{"compound": "bare (110) face of tungsten", "system": "MoF6 adsorbed on a full inhibitor layer of ethanol (bound by EtOH → C2H5O* + ½ H2; 6.7 per nm²), 1.48 nm² periodic slab model", "method": "r2SCAN+rVV10", "remark": "it binds more strongly between the inhibitors; the adsorbed precursor is ionized, so this holds only at about one per cell", "minimum interatomic distance between F of the adsorbed molecule and H of the inhibitor layer [Å]": 2.29, "height of the precursor Mo atom above the topmost heavy atom of the undisturbed layer [Å]": 2.2, "adsorbate net charge from Bader analysis [e]": -0.85}